Calculated properties

Within DD-r2SCANH with spin-orbit coupling, CoTaO4 (space group P2/c) is found to have a DD-r²SCANH direct–fundamental gap difference E_g,dir − E_g of 0.10 eV.
Within r²SCAN, Lu2IrSiTe (space group P63/mmc) is found to have a volume per atom of 22.6 Å3/atom.
Within r²SCAN, tetragonal NbO5As (space group P4/n) is found to have a volumetric mass density of 4.68 g/cm³, a decomposition energy (negative if stable) of -49 meV/atom and a cohesive energy of 5.47 eV/atom.
CdI2-type NiTe2 was studied in GGA-PBEsol, where its formation energy per atom equals -0.26 eV/atom. Experiment gives it a formation enthalpy of -21 kcal/mol (298 K).
Within r2SCAN+rVV10, orthorhombic MoHg2O4 (space group Pnna) (no spin) is found to have a formation energy per atom of -1.33 eV/atom.
Within r2SCAN+rVV10, rhombohedral Ca3GeTe4 (space group R3m) is found to have a m*_DOS,e of 0.35 mₑ, a lightest principal electron mass of 0.22 mₑ, a largest principal value of the conduction-band effective mass tensor of 0.43 mₑ, an interband spacing to the next-higher band at the electron band edge of 0.60 eV, a hole density-of-states effective mass of 0.46 mₑ and a smallest principal effective mass of holes of 0.27 mₑ.
Within r²SCAN, tetragonal TiBaTl2Se4 (space group I-42m) is found to have a net magnetization of 0.00 μ_B/atom.
Within r²SCAN, cubic PtNa2H6 (space group Fm-3m) is found to have a volumetric mass density of 4.28 g/cm³, a decomposition energy (negative if stable) of -87 meV/atom and a cohesive energy of 2.86 eV/atom.
Within GGA-PBEsol, orthorhombic CoYSi2 (space group Cmcm) is found to have an intrinsic coherence length ξ_0 of 480 nm, a λ_ep⟨(ħω)²⟩ of 290 meV², a relative spread of the superconducting gap Δ_k across the Fermi surface of 49 %, a λ_L (clean limit) of 52 nm and a logarithmic average phonon frequency ω_log of 19.1 meV.
tetragonal AgO (space group P4_2/mmc) was studied in GGA-PBEsol, where its phonon contribution to the resistivity at T = 300 K along the best-conducting axis equals 56.16 micro-ohm cm, its ratio of the largest to the smallest principal resistivity equals 1.69 and its resistivity of a square wire of width 8 nm at 300 K equals 64.9 micro-ohm cm.
Within r²SCAN, tetragonal Ta3AgCa2O10 (space group I-4m2) is found to have a volumetric mass density of 6.62 g/cm³, a decomposition energy (negative if stable) of 89 meV/atom and a cohesive energy of 6.63 eV/atom.
Within r²SCAN, beta-PtO2 (space group Pnnm) (temperature: 300, grain: 20) is found to have a max. principal κ_L (300 K, BTE, r2SCAN) of 192.05 W/(m K), an isotopically pure average lattice thermal conductivity at 300 K (r2SCAN, BTE) of 129.19 W/(m K), a r2SCAN BTE 4ph share of heat-carrying phonon scattering at T = 300 K of 3 % and a MFP below which phonons contribute 50% of κ_lat at 300 K (r²SCAN, BTE) of 153.3 nm.
orthorhombic ScZnCsS3 (space group Cmcm) was studied in r2SCAN+rVV10, where its volume per atom equals 24.6 Å3/atom.
monoclinic TiCaOF4 (space group Pc) was studied in at 0 K, r2SCAN, where its max. clamped EO coefficient r_ij equals 43.17 pm/V, its clamped n³r/ε in the optimal direction (ε parallel to the applied field) equals 17.87 pm/V and its largest product of refractive index cubed and clamped Pockels coefficient equals 261.3 pm/V.
cubic CdHgRb2Br6 (space group Fm-3m) was studied in r2SCAN+rVV10, where its formation energy per atom equals -1.25 eV/atom.
orthorhombic LuBF6 (space group Pca2_1) was studied in r²SCAN, where its electronic part of the relative permittivity (ε_el) equals 2.04, its frequency of the lowest Γ-point optical mode equals 27 cm-1 and its wavenumber of the highest vibrational mode at the Brillouin zone center with TO–LO splitting equals 1177 cm-1.